| formula | symmetry | theory | remark | result | experimental value |
|---|---|---|---|---|---|
| Fm-3m YSb(100) on Fm-3m KCl(100), fit 2 | - | r2SCAN+rVV10 | this method failed a lab check: work of separation | work of separation 0.260 J/m² | - |
| MgF2(100) (P42/mnm)/BaSe(100) (Fm-3m) interface | - | r2SCAN+rVV10 | - | work of separation 0.625 J/m²; shortest distance across 2.53 Å; interface dipole 1.55 eV | - |
| LiI(110) (Fm-3m)/Cu2O(110) (Pn-3m) interface | - | r2SCAN+rVV10 | - | shortest distance across 1.84 Å; interface dipole 0.205 eV | - |
| Al2 C1 O1 | Pna21, no. 33 | r2SCAN+rVV10 | - | shear modulus 92 GPa; Young's modulus 233 GPa | - |
| Hf3 Li1 Re2 | P-3m1, no. 164 | PBEsol | - | volume 17 Å³/atom | - |
| MgF2(101) (P42/mnm)/WS2(0001) (P63/mmc) interface | - | r2SCAN+rVV10 | - | work of separation 0.280 J/m²; shortest distance across 2.91 Å; interface dipole 0.199 eV | - |
| Ti2Se(100) (Pnnm)/LiCl(100) (Fm-3m) interface | - | r2SCAN+rVV10 | - | shortest distance across 2.47 Å; interface dipole 0.862 eV | - |
| CuBr(111)A (F-43m)/Zn3Mo2O9(001) (P21/m) interface | - | r2SCAN+rVV10 | - | work of separation 0.652 J/m²; shortest distance across 1.91 Å; interface dipole -0.167 eV | - |
| Fm-3m LiBr(100) on I-42d CdGeAs2(100) | - | r2SCAN+rVV10 with HSE06 band edges | - | valence offset (film less substrate) -2.67 eV; conduction offset (film less substrate) 3.01 eV | - |
| TaIr3(100) (Pm-3m)/BaTe(100) (Fm-3m) interface | - | r2SCAN+rVV10 | - | shortest distance across 2.71 Å; interface dipole 2.03 eV | - |
| Pm-3m ScAl3(110) on F-43m BeS(110) | - | r2SCAN+rVV10 with HSE06 band edges | this method failed a lab check: a barrier's change between two metals on one substrate | electron barrier 1.36 eV; hole barrier 2.72 eV | - |
| Pt/GaP(001) stack | - | r2SCAN with HSE06 band edges | this method failed a lab check: a barrier's change between two contacts on one III–V crystal; this method failed a lab check: a barrier's change between two nitrides or other such compounds on Si or Ge | electron barrier 1.29 eV; hole barrier 0.939 eV | Pt on GaP: Schottky barrier for electrons 1.45 eV (300 K), Schottky barrier for holes 0.84 eV ((110) face, laterally homogeneous, image-force corrected, I/V) |
| 2D heterostructure ZrSe3/SnS2 | - | HSE06 with r2SCAN's spin-orbit shift | - | calculated lower sheet's gap 2.46 eV; calculated upper sheet's gap 1.22 eV | - |
| B2 C4 Y1 | Cmcm, no. 63 | PBEsol | - | bulk modulus 174 GPa | - |
| NaCl(110) (Fm-3m)/SiC(110) (F-43m) interface, lattice match 2 | - | r2SCAN+rVV10 with HSE06 band edges | - | valence offset (film less substrate) -3.10 eV; conduction offset (film less substrate) 1.36 eV | - |
| SrCl2(111) (Fm-3m)/HgI2(001) (P42/nmc) interface | - | r2SCAN+rVV10 | - | work of separation 0.207 J/m²; shortest distance across 3.54 Å; interface dipole 0.259 eV | - |
| Ge1 In2 Mg1 N4 | I-42m, no. 121 | r2SCAN | - | density 5.84 g/cm³; energy above competing phases 40 meV/atom; cohesive energy 4.07 eV/atom | - |
| SrF2(111) (Fm-3m)/Sr3SiO5(101) (P4/ncc) interface | - | r2SCAN+rVV10 with HSE06 band edges | - | valence offset (film less substrate) -4.60 eV; conduction offset (film less substrate) -1.14 eV | - |
| Co(0001) (P63/mmc)/BN(0001) (P63/mmc) interface, lattice match 2 | - | r2SCAN+rVV10 | this method failed a lab check: work of separation | work of separation 0.446 J/m² | - |
| O1 Ta1 Ti3 | Pm-3m, no. 221 | r2SCAN | - | volume 14 Å³/atom | - |
| Al1 Hf6 Ni1 Sb1 | P-6, no. 174 | r2SCAN | - | formation energy -0.5 eV/atom | - |
| BaMoO4(001) (I41/a) contacted by In(101) (I4/mmm) | - | r2SCAN+rVV10 with HSE06 band edges | this method failed a lab check: a barrier's change between two metals on one substrate | electron barrier 0.925 eV; hole barrier 4.60 eV | - |
| O1 Sn2 Ti6 | P-3m1, no. 164 | r2SCAN | the magnetic order is undecided | net magnetic moment 0.0 μB/atom | - |
| WMoC2 | P-6m2 | r2SCAN | - | volume 10 Å³/atom | - |